compound  symmetry  functional  mean spin splitting at the Fermi level in r2SCAN [meV]
Bi8Te7 (bismuth telluride)  P-3m1  symmetry alone (an inversion centre)  0.000
C40 TaSi2  P6_422  r2SCAN with spin-orbit coupling  70